First-principles data

- Na3Dy2YTe6 [C2/m, monoclinic]: HSE06 hybrid DFT (remark: 4f levels left out) calculated band gap E_g 1.79 eV
- Sc4GeTe3 [I4/mmm, tetragonal]: HSE06 hybrid DFT calculated band gap E_g 0.00 eV
- Ca2CoRhN2 [Pmmm, orthorhombic]: HSE06 hybrid DFT calculated band gap E_g 0.00 eV
- LiMgGaF6 [P42nm, tetragonal]: HSE06 hybrid DFT calculated band gap E_g 8.76 eV
- AgFe(SO4)2 [C2/m, monoclinic]: HSE06 hybrid DFT calculated band gap E_g 2.59 eV
- TlInF4 [C2/c, monoclinic]: r2SCAN meta-GGA calculated band gap E_g 3.36 eV
- Bi8S9 [R-3m]: r2SCAN+rVV10 calculated band gap E_g 0.00 eV
- FePd6Pt3 [P21/m]: r2SCAN meta-GGA calculated band gap E_g 0.00 eV